Simulation summary

zinc-blende boron monoarsenide | HSE06's gap, shifted by Allen-Heine-Cardona theory (r2SCAN) and a learned potential's expansion (of a structure that only it relaxed) | band gap energy Eg at T = 300 K (phonons calculated with r2SCAN) 1.71 eV